First-principles data

According to RPBE//r2SCAN+rVV10, the etch step (*O)2(*S)SiF + HF(g) + HF(g) → (*O)2SiF2 + *SH + HF(g) (HF breaking the Si-S back bond, with a second HF as the proton's relay; S in place of one of the site's O neighbours) on α-cristobalite SiO2(101) at a single-silanol coverage of 4.9 groups/nm² (in-plane cell area of 1.63 nm²) (remark: r2SCAN+rVV10 missed its lab check on barriers) has an activation barrier relative to the adsorbed reactants of 1.61 eV, an E(TS) − E(separated reactants) of 0.95 eV and a backward activation energy Ea,b (adsorbed products as reference) of 0.32 eV.
According to rev-vdW-DF2//r2SCAN+rVV10, the etch step (*Si)3SiF + H2O(g) → (*Si)3Si(OH) + HF(g) (H2O replacing F) on Si(111), with one F on each top Si atom (1.15 nm² cell) (remark: r2SCAN+rVV10 missed its lab check on barriers) has an activation barrier relative to the adsorbed reactants of 0.80 eV, an E(TS) − E(separated reactants) of 0.58 eV, a backward activation energy Ea,b (adsorbed products as reference) of 0.56 eV and an overall reaction barrier, taken as the greatest climb from any state to a later one on the energy profile including desorption of 0.80 eV.